{"compound": "W2C", "space_group": "P-31m", "system": "Fe on C's site, the lowest of the inequivalent sites, rich limits set by the pure elements or spontaneous vacancies, ignoring other compounds", "method": "r2SCAN meta-GGA", "remark": "not checked against measurements", "solution energy of Fe under W-rich conditions, relative to bulk Fe [eV]": 3.81, "solution energy of Fe under C-rich conditions, relative to bulk Fe [eV]": 3.89}
{"compound": "AlTa₂C", "space_group": "P6₃/mmc, hexagonal", "system": "rhodium atom occupying a carbon lattice site", "method": "r2SCAN meta-GGA", "remark": "not checked against measurements; the whole cell distorts, so it may depend on the cell's size", "dissolution energy of Rh with bulk Rh and diamond as reference states [eV]": 5.84}
{"compound": "iridium monosilicide", "space_group": "Pnma, orthorhombic", "system": "ruthenium interstitial", "method": "r2SCAN meta-GGA", "remark": "not checked against measurements", "Ru defect formation energy (reference: elemental bulk Ru) [eV]": 2.30}
{"compound": "trinickel silicide", "space_group": "Pm3̄m, cubic", "system": "molybdenum atom occupying a silicon lattice site", "method": "optB86b-vdW on r²SCAN geometries", "remark": "not checked against measurements", "Mo impurity formation energy, referenced to bulk Mo and bulk Si [eV]": 1.80}
{"compound": "TiN", "space_group": "Fm-3m", "system": "P trapped at a vacancy of N, P next to 6 Ti, including the vacancy's formation, P taken from PH3 with release of H2, removed N referred to the pure element", "method": "RPBE on rescaled r²SCAN geometries", "remark": "not checked against measurements", "solution energy without ZPE correction [eV]": 3.79, "E_sol incl. r2SCAN ZPE [eV]": 3.65}
{"compound": "niobium carbide", "space_group": "Fm3̄m, cubic", "system": "nitrogen interstitial, minimum-energy configuration, N uptake from N₂ gas", "method": "PBEsol on rescaled r²SCAN geometries", "remark": "not checked against measurements; the defect's cell may have distorted, which slightly raises its energy", "solution energy without ZPE correction [eV]": 3.54, "E_sol incl. r2SCAN ZPE [eV]": 3.54}
{"compound": "amorphous ZnSnO3", "system": "one Ne atom, at one cell's lowest site, centred 2.44 Å from the nearest atom of the undisturbed glass, closest contact Ne to O 2.53 Å", "method": "r²SCAN on r²SCAN+rVV10 geometries", "remark": "not checked against measurements; a learned potential made the glass; the energy may include a settling of the glass", "E_sol (vs. free gas, < 0 if bound) [eV]": 0.41}
{"compound": "RhSi", "space_group": "Pnma", "system": "He trapped at a vacancy of Si, He next to 4 Rh, including the vacancy's formation, He taken from He gas, removed Si referred to the pure element", "method": "r2SCAN meta-GGA", "remark": "not checked against measurements", "solution energy without ZPE correction [eV]": 4.35, "ZPE-corrected solution energy [eV]": 4.42}